DFT results

Q: What does DFT-HSE06 give for V_O–H complex near the a-HfO2/a-InGaZn4O7 interface (within non-crystalline InGaZn4O7, 0.6 Å from interface no. 1) (remark: one site in one model; one charge is only metastable; the passivant doesn't stay bonded at the defect; a nearby site is lower; a lower state of another sort isn't counted; includes a wider rearrangement of the stack; its depth differs with its charge; this method missed its lab check)?
A: The E_t − E_v (+3/+2), a-InGaZn4O7 is 4.93 eV.

Task: estimate the DFT-HSE06 result for missing O atom near the interface of amorphous Al2O3 with amorphous InGaZn4O7 (distance to interface 2 = 0.2 Å, in a-InGaZn4O7, nearest neighbors 1 × Al, 1 × In, 1 × Zn) (remark: one site in one model; a metastable level; the glass itself may hold the carrier; this method missed its lab check).
Answer: E_t − E_v (+1/0), a-InGaZn4O7 2.09 eV, thermodynamic transition level (+1/0), energy below the conduction band minimum of amorphous InGaZn4O7 0.38 eV, E_t − E_v (+1/0), a-Al2O3 2.20 eV and thermodynamic transition level (+1/0), energy below the conduction band minimum of amorphous Al2O3 3.24 eV